Simulation summary

Crystal; Theory; Remark; Result
O vacancy in amorphous In2O3 (in cells of 150 atoms); HSE06 (relaxed in HSE06); "a learned potential made the glass; not checked against measurements; the RPA puts such levels lower in energy; only 11 of 24 sites gave a value; leaves out sites that trap nothing; some of its traps are shallow in r2SCAN, and may ionise in a larger cell"; standard deviation over sites of the +2/0 transition level, both charges at one site 0.31 eV
N on O's site in amorphous Ga-Zn oxide (Ga:Zn = 2:1); DD-PBE0; "a learned potential made the glass; not checked against measurements, and a related check on crystals missed"; "site-to-site standard deviation of the +1/-1 thermodynamic transition level 0.22 eV; site-to-site spread (1σ) in the (+1/-1) defect level position above Ev 0.29 eV"